Computed values

compound, space group, theory, result
ReTl₂NCl₄, No. 99, r2SCAN with spin-orbit coupling, spin splitting at the top of the valence band with the r2SCAN meta-GGA 10 meV; Rashba spin-orbit coupling strength at the top of the valence band in r2SCAN 0.16 eV Å; fraction of the valence-band-edge spin texture along a single axis (r2SCAN) 50 %; r²SCAN-calculated overall uniaxial share of spin polarisation at the valence band edge 50 %; r2SCAN spin splitting at the conduction band minimum 3 meV
BaN₃I, No. 129, r2SCAN with spin-orbit coupling, spin splitting at the top of the valence band with the r2SCAN meta-GGA 0.000 meV; Rashba spin-orbit coupling strength at the top of the valence band in r2SCAN 0.00 eV Å; r2SCAN spin splitting at the conduction band minimum 0.000 meV; r²SCAN conduction-band-edge Rashba constant 0.00 eV Å; r2SCAN VBM valley splitting 0.000 meV
ScHBrF, Cmc21, r2SCAN with spin-orbit coupling, spin splitting at the top of the valence band with the r2SCAN meta-GGA 1 meV; r2SCAN spin splitting at the conduction band minimum 0.000 meV; r²SCAN conduction-band-edge Rashba constant 0.01 eV Å; r2SCAN VBM valley splitting 0.000 meV
Ba2PbO3, P2, r2SCAN with spin-orbit coupling, spin splitting at the top of the valence band with the r2SCAN meta-GGA 56 meV; Rashba spin-orbit coupling strength at the top of the valence band in r2SCAN 0.53 eV Å; fraction of the valence-band-edge spin texture along a single axis (r2SCAN) 95 %; r²SCAN-calculated overall uniaxial share of spin polarisation at the valence band edge 95 %; r2SCAN spin splitting at the conduction band minimum 112 meV
RbBr3, R-3m, r2SCAN with spin-orbit coupling, spin splitting at the top of the valence band with the r2SCAN meta-GGA 0.000 meV; Rashba spin-orbit coupling strength at the top of the valence band in r2SCAN 0.00 eV Å; r2SCAN spin splitting at the conduction band minimum 0.000 meV; r²SCAN conduction-band-edge Rashba constant 0.00 eV Å; r2SCAN VBM valley splitting 0.000 meV
Hf3Pd4Bi4, I-42m, r2SCAN with spin-orbit coupling, spin splitting at the top of the valence band with the r2SCAN meta-GGA 30 meV; Rashba spin-orbit coupling strength at the top of the valence band in r2SCAN 0.54 eV Å; fraction of the valence-band-edge spin texture along a single axis (r2SCAN) 94 %; r2SCAN spin splitting at the conduction band minimum 11 meV; r²SCAN conduction-band-edge Rashba constant 0.54 eV Å
AlInBi₂Se₆, No. 156, r2SCAN with spin-orbit coupling, spin splitting at the top of the valence band with the r2SCAN meta-GGA 97 meV; r2SCAN spin splitting at the conduction band minimum 73 meV; r²SCAN conduction-band-edge Rashba constant 1.08 eV Å; single-axis share of the spin texture at the conduction band minimum in r²SCAN 50 %; overall proportion of CBM spin polarization along one axis from r2SCAN 50 %
Pt₃Cs₂Te₂Se₂, No. 160, r2SCAN with spin-orbit coupling, spin splitting at the top of the valence band with the r2SCAN meta-GGA 12 meV; r2SCAN spin splitting at the conduction band minimum 43 meV; r2SCAN VBM valley splitting 12 meV
TlCsTe, No. 186, r2SCAN with spin-orbit coupling, spin splitting at the top of the valence band with the r2SCAN meta-GGA 276 meV; r2SCAN spin splitting at the conduction band minimum 0.000 meV; r²SCAN conduction-band-edge Rashba constant 0.07 eV Å; single-axis share of the spin texture at the conduction band minimum in r²SCAN 50 %; r2SCAN VBM valley splitting 276 meV
ScOBr, No. 59, r2SCAN with spin-orbit coupling, spin splitting at the top of the valence band with the r2SCAN meta-GGA 0.000 meV; Rashba spin-orbit coupling strength at the top of the valence band in r2SCAN 0.00 eV Å; r2SCAN spin splitting at the conduction band minimum 0.000 meV; r²SCAN conduction-band-edge Rashba constant 0.00 eV Å; r2SCAN VBM valley splitting 0.000 meV
BiTlS₂, No. 160, r2SCAN with spin-orbit coupling, spin splitting at the top of the valence band with the r2SCAN meta-GGA 37 meV; Rashba spin-orbit coupling strength at the top of the valence band in r2SCAN 0.82 eV Å; fraction of the valence-band-edge spin texture along a single axis (r2SCAN) 50 %; r²SCAN-calculated overall uniaxial share of spin polarisation at the valence band edge 50 %; r2SCAN spin splitting at the conduction band minimum 65 meV
KBaBi, P63/mmc, r2SCAN with spin-orbit coupling, spin splitting at the top of the valence band with the r2SCAN meta-GGA 0.000 meV; Rashba spin-orbit coupling strength at the top of the valence band in r2SCAN 0.00 eV Å; r2SCAN spin splitting at the conduction band minimum 0.000 meV; r²SCAN conduction-band-edge Rashba constant 0.00 eV Å; r2SCAN VBM valley splitting 0.000 meV
HgCu₂I₄, No. 115, r2SCAN with spin-orbit coupling, spin splitting at the top of the valence band with the r2SCAN meta-GGA 0.000 meV; Rashba spin-orbit coupling strength at the top of the valence band in r2SCAN 0.02 eV Å; r2SCAN spin splitting at the conduction band minimum 12 meV; r²SCAN conduction-band-edge Rashba constant 0.39 eV Å; single-axis share of the spin texture at the conduction band minimum in r²SCAN 50 %
Re4Se3S5, P1, r2SCAN with spin-orbit coupling, spin splitting at the top of the valence band with the r2SCAN meta-GGA 36 meV; r2SCAN spin splitting at the conduction band minimum 2 meV; r²SCAN conduction-band-edge Rashba constant 0.08 eV Å; single-axis share of the spin texture at the conduction band minimum in r²SCAN 77 %; overall proportion of CBM spin polarization along one axis from r2SCAN 77 %
Rb2TeI2Cl4, P-1, r2SCAN with spin-orbit coupling, spin splitting at the top of the valence band with the r2SCAN meta-GGA 0.000 meV; Rashba spin-orbit coupling strength at the top of the valence band in r2SCAN 0.00 eV Å; r2SCAN spin splitting at the conduction band minimum 0.000 meV; r²SCAN conduction-band-edge Rashba constant 0.00 eV Å; r2SCAN VBM valley splitting 0.000 meV
Li2YSbS4, C2, r2SCAN with spin-orbit coupling, spin splitting at the top of the valence band with the r2SCAN meta-GGA 68 meV; Rashba spin-orbit coupling strength at the top of the valence band in r2SCAN 1.68 eV Å; fraction of the valence-band-edge spin texture along a single axis (r2SCAN) 97 %; r²SCAN-calculated overall uniaxial share of spin polarisation at the valence band edge 97 %; r2SCAN spin splitting at the conduction band minimum 238 meV
CuI-V, -, r2SCAN with spin-orbit coupling, spin splitting at the top of the valence band with the r2SCAN meta-GGA 0.000 meV; Rashba spin-orbit coupling strength at the top of the valence band in r2SCAN 0.00 eV Å; r2SCAN spin splitting at the conduction band minimum 0.000 meV; r²SCAN conduction-band-edge Rashba constant 0.00 eV Å; r2SCAN VBM valley splitting 0.000 meV
TlCd₂AsTe, No. 156, r2SCAN with spin-orbit coupling, spin splitting at the top of the valence band with the r2SCAN meta-GGA 22 meV; r2SCAN spin splitting at the conduction band minimum 0.000 meV; r²SCAN conduction-band-edge Rashba constant 0.35 eV Å; single-axis share of the spin texture at the conduction band minimum in r²SCAN 50 %; overall proportion of CBM spin polarization along one axis from r2SCAN 50 %
PdAgCs₂I₅, No. 25, r2SCAN with spin-orbit coupling, spin splitting at the top of the valence band with the r2SCAN meta-GGA 1 meV; Rashba spin-orbit coupling strength at the top of the valence band in r2SCAN 0.05 eV Å; fraction of the valence-band-edge spin texture along a single axis (r2SCAN) 96 %; r²SCAN-calculated overall uniaxial share of spin polarisation at the valence band edge 93 %; r2SCAN spin splitting at the conduction band minimum 6 meV
BiNaS₂, No. 129, r2SCAN with spin-orbit coupling, spin splitting at the top of the valence band with the r2SCAN meta-GGA 0.000 meV; Rashba spin-orbit coupling strength at the top of the valence band in r2SCAN 0.00 eV Å; r2SCAN spin splitting at the conduction band minimum 0.000 meV; r²SCAN conduction-band-edge Rashba constant 0.00 eV Å; r2SCAN VBM valley splitting 0.000 meV
CuSi₂P₃, No. 9, r2SCAN with spin-orbit coupling, spin splitting at the top of the valence band with the r2SCAN meta-GGA 1 meV; Rashba spin-orbit coupling strength at the top of the valence band in r2SCAN 0.04 eV Å; r2SCAN spin splitting at the conduction band minimum 0.000 meV; r²SCAN conduction-band-edge Rashba constant 0.03 eV Å; r2SCAN VBM valley splitting 0.000 meV
AlSe₂H, No. 6, r2SCAN with spin-orbit coupling, spin splitting at the top of the valence band with the r2SCAN meta-GGA 67 meV; Rashba spin-orbit coupling strength at the top of the valence band in r2SCAN 0.49 eV Å; fraction of the valence-band-edge spin texture along a single axis (r2SCAN) 100 %; r²SCAN-calculated overall uniaxial share of spin polarisation at the valence band edge 95 %; r2SCAN spin splitting at the conduction band minimum 15 meV
RbCdSb, P63/mmc, r2SCAN with spin-orbit coupling, spin splitting at the top of the valence band with the r2SCAN meta-GGA 0.000 meV; Rashba spin-orbit coupling strength at the top of the valence band in r2SCAN 0.00 eV Å; r2SCAN spin splitting at the conduction band minimum 0.000 meV; r²SCAN conduction-band-edge Rashba constant 0.00 eV Å; r2SCAN VBM valley splitting 0.000 meV
WSeBr4, Cc, r2SCAN with spin-orbit coupling, spin splitting at the top of the valence band with the r2SCAN meta-GGA 22 meV; r2SCAN spin splitting at the conduction band minimum 5 meV; r2SCAN VBM valley splitting 22 meV